| formula | space group | case | method | remark | conduction-band effective mass [m₀] |
|---|---|---|---|---|---|
| ScBiV2O8 | I-4m2 | - | mBJ | - | 1.79 |
| K2AgPO4 | I-42m | - | DFT-PBEsol | - | 0.47 |
| TaSc2AsO8 | Cmmm | - | hybrid DFT (HSE06) | - | 0.73 |
| TiAgLiMgSe4 | I-4 | - | r2SCAN+D3(BJ)-ATM | - | 0.89 |
| MoLuO4I | C2/m | - | BEEF-vdW | - | 1.40 |
| AlGa2In2N5 | R3m | - | hybrid DFT (HSE06) | - | 0.16 |
| Al2Ga3InP6 | Pmm2 | - | DFT-PBEsol | doubtful | 0.31 |
| ZnMnHg2S2Se2 | P1 | - | DFT-PBEsol | - | 0.08 |
| BaSr2Tl3S3Cl3 | Cm | - | optPBE-vdW | - | 0.36 |
| ordered Ba0.5Sr0.5As | P-6m2 | - | DFT (r2SCAN) | - | 0.21 |
| CaKBN2 | I-4m2 | - | DFT-PBEsol | - | 0.52 |
| HgSrF4 | P4/nmm | (2,2) superlattice | DFT-PBEsol | - | 0.54 |